Computed values

crystal  symmetry  case  theory  remark  ΔE_sub [eV]
scheelite-type zirconium silicate  -  As_Si defect, 1-in-4 replacement  DFT-PBEsol  -  6.25
NbRu2Al  Fm-3m  Bi substituting for Nb, 1 in 8  DFT-PBEsol  -  2.64
Cd5 Mg1 S2 Te4  P3m1, No. 156  P_Te defect (site 3 of 4), 1-in-12 replacement  BEEF-vdW  doubtful: it includes the strain energy of another functional's geometry  1.38
Cu1 Ga2 Zr6  P31m, No. 157  Sn_Ga defect, 1-in-12 replacement  DFT (LDA)  doubtful: it includes the strain energy of another functional's geometry  -0.08
VW2  I4/mmm  Sn substituting for V, 1 in 9  r2SCAN+rVV10  -  2.30
Al1 As4 In5 P2  P3m1, No. 156  Te_P defect (next to 3 Al and 1 In), 1-in-8 replacement  DFT (r2SCAN)  doubtful  0.45
WPO5  C2/c  F substituting for O (site 2 of 3), 1 in 20  WC  doubtful: it includes the strain energy of another functional's geometry  1.19
Ge2 Pd6 Sb1  P31m, No. 157  Pb_Sb defect, 1-in-6 replacement  DFT (r2SCAN)  doubtful  0.58
Au  Im-3m  Be substituting for Au, 1 in 32  r2SCAN-L  -  0.50
InGa3PSb3  P1  Ge substituting for Sb (next to 3 Ga and 1 In), 1 in 12  DFT (r2SCAN)  -  0.55
Al9 Hf2 Sc1  P4/mmm, No. 123  Ga_Al defect (site 4 of 4), 1-in-36 replacement  DFT-PBEsol  -  -0.08
Au1 Mg3 N1  Pm-3m, No. 221  Cl_N defect, 1-in-8 replacement  hybrid DFT (HSE06)  doubtful  1.76